Calculated properties

r²SCAN+rVV10 gives a (112)-oriented Sr$_8$Sb$_4$OF$_2$ surface (space group I4/mmm, no. 139) a γ$_{surf}$ of 0.68 J m⁻².
r2SCAN gives the (110) surface of W3Cr (space group Fm-3m) a γ$_{surf}$ of 3.37 J m⁻².
r2SCAN predicts that a (011)-oriented CaFe2O4-type NaRu$_2$O$_4$ surface has a γ$_{surf}$ of 1.32 J m⁻².
r²SCAN+rVV10 predicts that a (111)-oriented intermetallic Nd$_3$Au$_3$Bi$_4$ surface (space group I-43d, no. 220) (remark: may be polar) has a γ$_{surf}$ of 1.10 J m⁻².
PBEsol gives the (001) face of Ti$_4$N$_5$ (titanium nitride) (space group I4/m, no. 87) a γ$_{surf}$ of 1.28 J m⁻².
r2SCAN gives a (110)-oriented L12 YPt$_3$ surface (space group Pm-3m, no. 221) a γ$_{surf}$ of 1.88 J m⁻².
r²SCAN+rVV10 gives the (101) face of AgTe$_2$ (silver telluride) (space group C2/m, no. 12) a γ$_{surf}$ of 0.37 J m⁻².
r²SCAN+rVV10 gives the (321) face of Na$_2$Sn$_2$Se$_3$ (sodium tin selenide) (space group I2$_1$3, no. 199) a γ$_{surf}$ of 0.43 J m⁻².
r2SCAN predicts that the (111) face of Gd$_3$MgO (gadolinium magnesium oxide) (space group Pm-3m, no. 221) has a γ$_{surf}$ of 0.90 J m⁻².
r2SCAN predicts that a (111)-oriented intermetallic LiRhIn$_2$ surface (space group Fm-3m, no. 225) (another cut) has a γ$_{surf}$ of 0.93 J m⁻².
r2SCAN gives a (100)-oriented intermetallic Li$_8$Cd surface (space group I4/mmm, no. 139) a γ$_{surf}$ of 0.55 J m⁻².
r2SCAN predicts that the (11-21) face of LuFe$_4$B (lutetium iron boride) (space group P6/mmm, no. 191) has a γ$_{surf}$ of 2.45 J m⁻².
r2SCAN predicts that the (101) surface of YMnIr (space group Imma) (remark: perhaps lowered by a distortion) has a γ$_{surf}$ of 1.59 J m⁻².
r²SCAN+rVV10 gives the (001) face of AgCdInS$_3$ (silver cadmium indium sulfide) (space group C222, no. 21) a γ$_{surf}$ of 0.54 J m⁻².
r2SCAN gives a (110)-oriented intermetallic BaIn surface (space group Pm-3m, no. 221) a γ$_{surf}$ of 0.48 J m⁻².
r2SCAN gives a (001)-oriented intermetallic Pd$_5$Au$_5$In$_2$ surface (space group C2/m, no. 12) a γ$_{surf}$ of 1.21 J m⁻².